Calculations on a sheet of PbBr2 (P63mc) (2 layers) with rev-vdW-DF2 yield an ionization potential (IP) of 7.13 eV.
Calculations on the point defect Bi(Hf) in monoclinic hafnium oxide (P21/c) (substitution level 1/8) with LDA (remark: doubtful: it includes the strain energy of another functional's geometry) yield a substitutional energy of 9.34 eV.
With WC, we obtain for Ga5PAs4 (R3m) a directional harmonic mean hole mass ⟨1/m_h*⟩⁻¹ of 0.103 m0.
Calculations on Mo1 N1 Ta1 (P4/nmm) with PBEsol yield a calculated band gap E_g of 0.00 eV.
With SCAN, we obtain for LiVO3 (lithium metavanadate) (C2/c) (remark: doubtful: it includes the strain energy of another functional's geometry) an enthalpy of formation of -2.59 eV per atom.
With PBEsol, we obtain for the (001) face of wolframite-type zinc tungstate (10.0 Å thick film) an electron affinity (EA) of 4.79 eV.
With MACE-MPA-0 (machine-learned potential), we obtain for Mo1 Nb1 S4 (Cm) (remark: doubtful: it includes the strain energy of another functional's geometry) an enthalpy of formation of -0.92 eV per atom.
Calculations on fluorite-type europium(II) chloride with PBEsol yield a magnetization M of 2.33 μB per atom.
Calculations on the (110) surface of AgPAsI (Pmm2) (8.2 Å film) with PBE+D3(BJ) (remark: doubtful) yield a DOS within ~0.2 eV of E_F of 0.164 states/eV per atom.
Calculations on Mo1 P4 Ta2 W1 (Amm2) with PBE yield a DOS within ~0.4 eV of E_F of 0.343 states/eV per atom.
With vdW-DF-C09, we obtain for SnGeBi4Te8 (C2/m) a CBM effective mass of 0.12 m0.
With r2SCAN, we obtain for the point defect Cd(Al) (next to 8 Al and 4 Cu) in Al3 Cu2 (I4/mmm) (substitution level 1/15) a DOS within ~0.4 eV of E_F of 0.321 states/eV per atom.
With PBEsol, we obtain for the point defect Bi(Sn) (site 1 of 2) in Ag3 Au3 Sn2 (P-6m2) (dopant: Bi, 16.7%) a lattice parameter a of 6.058 angstrom, a cell length c of 4.709 angstrom, an average distance from the dopant site to its 12 nearest neighbors of 3.044 angstrom and a change in average atomic volume of 1.644 %.
With vdW-DF2, we obtain for Mg5ZnO6 (C2/m) (remark: doubtful: it includes the strain energy of another functional's geometry) an enthalpy of formation of -2.84 eV per atom.
With PBE, we obtain for the (110) face of F6 Na1 Rb1 Ti1 (F-43m) (9.0 Å thick film) a γ_surf of 0.26 J/m².
With PBEsol, we obtain for the (010) face of Nb2O5 (niobium pentoxide) (Pmmn) (19.3 Å thick film) an ionization potential (IP) of 5.85 eV. In the lab, Nb2O5 (phase not stated) shows an ionisation energy of 7.79 eV.